First-principles data

gas-phase dissociation NMe3 → CH2NMe2 + H, parent molecule: trimethylamine; PBE0-D3(BJ)//ωB97X-D3(BJ) (remark: not checked against measurements); D_0 3.72 eV
the gas-phase dissociation CoCp(NH3) → Co(NH3) + Cp; ωB97M-V//ωB97X-D3(BJ) (remark: not checked against measurements; a ground state's spin is unsure); D_0 3.49 eV
the gas-phase dissociation SiEt(NMe2)3 → Si(NMe2)3 + C2H5; ωB97M-V//ωB97X-D3(BJ) (remark: not checked against measurements); D_0 3.84 eV
loss of OH from PH2(OH) to give PH2 in the gas phase; ωB97M-V//ωB97X-D3(BJ) (remark: not checked against measurements); D_0 3.81 eV
reaction MoO(OH)(g) → Mo(OH)(g) + O(g); B2GP-PLYP-D3(BJ)//ωB97X-D3(BJ) (remark: not checked against measurements); D_0 6.84 eV
gas-phase dissociation TiCp(OH)2 → Ti(OH)2 + Cp; PBE0-D3(BJ)//ωB97X-D3(BJ) (remark: not checked against measurements); D_0 3.97 eV
unimolecular gas-phase decomposition of Cu(CO) to Cu + CO; ωB97M-V//ωB97X-D3(BJ) (remark: not checked against measurements); D_0 0.33 eV
gas-phase dissociation WF5(OiPr) → WF5 + OiPr; PBE0-D3(BJ)//ωB97X-D3(BJ) (remark: not checked against measurements); D_0 3.94 eV
the gas-phase dissociation SiH → Si + H; r2SCAN-D4//ωB97X-D3(BJ) (remark: not checked against measurements); D_0 3.00 eV
the gas-phase dissociation SnH2(CO) → SnH(CO) + H; r2SCAN-D4//ωB97X-D3(BJ) (remark: not checked against measurements); D_0 2.36 eV
gas-phase dissociation MoO2Cl2(SMe2) → MoO2Cl(SMe2) + Cl; PBE0-D3(BJ)//ωB97X-D3(BJ) (remark: not checked against measurements); D_0 3.34 eV
gas-phase dissociation Si(SiMe3)F2 → Si(SiMe3)F + F; B2GP-PLYP-D3(BJ)//ωB97X-D3(BJ) (remark: not checked against measurements); D_0 5.61 eV
the gas-phase dissociation MoF6 → MoF5 + F; r2SCAN-D4//ωB97X-D3(BJ) (remark: not checked against measurements); D_0 4.17 eV
gas-phase dissociation NbO(OMe)2 → NbO(OMe) + OCH3; B2GP-PLYP-D3(BJ)//ωB97X-D3(BJ) (remark: not checked against measurements); D_0 4.99 eV
reaction IrOF4(g) → IrF4(g) + O(g); PBE0-D3(BJ)//ωB97X-D3(BJ) (remark: not checked against measurements); D_0 2.61 eV
gas-phase dissociation MoEtCl3 → MoCl3 + C2H5; B2GP-PLYP-D3(BJ)//ωB97X-D3(BJ) (remark: not checked against measurements); D_0 2.29 eV